At the PET-OMAD-S (machine-learned potential) level, magnesium acetylide (MgC$_2$) (P4$_2$/mnm) (biaxially strained by +1.6% in the (001) plane) shows a V/N of 13 Å^3/atom.